At the r2SCAN level, V5W4Pd [#123] shows a (ρλ)_max (worst transport axis) of 20.0 ×10⁻¹⁶ Ω m² and a transport spin polarization of -16 %. According to r2SCAN, Nb2MoRh9 [P4/mmm] has a C_abs/V of a small sphere in water (400–700 nm) of 5.9 μm²/μm³ and a C_abs/V of a small sphere in water (700–1350 nm) of 2.3 μm²/μm³. At the r2SCAN level, Hf5VSi4 [#83] shows a stiffness matrix element C16 of 0.8 GPa. At the r2SCAN level, HfTiZn4 [#47] shows a mean Bader atomic volume of hafnium of 15.3 Å3, a mean Bader atomic volume of titanium of 12.2 Å3 and a mean Bader atomic volume of zinc of 16.8 Å3. According to r2SCAN, SrPdCuGa2 [P4/nmm] has a calculated band gap of 0.00 eV. At the r2SCAN+U level, GaCrSbO6 [P42nm] shows an average volume per atom of 10.3 Å3/atom. According to r2SCAN, CsCeReN4 [P21/m] has a formation enthalpy of -0.79 eV atom⁻¹. According to r2SCAN+rVV10, CsGd2CuSeS3 [Cmcm] has an electron effective mass for density of states calculations of 0.84 m_0, a Nc at 300 K of 1.9e+19 cm⁻³, an energy offset of the next same-spin conduction band of 0.00 eV, a hole effective mass mp* of 2.5 m_0, a hole DOS mass mdh of 4.0 m_0 and a Nv at 300 K of 2e+20 cm⁻³.